{"compound": "Sr2MgB2O6", "space_group": "C2/m", "system": "(100) surface, 12.0 Å thick film", "method": "r²SCAN+rVV10", "ionization potential [eV]": 4.7}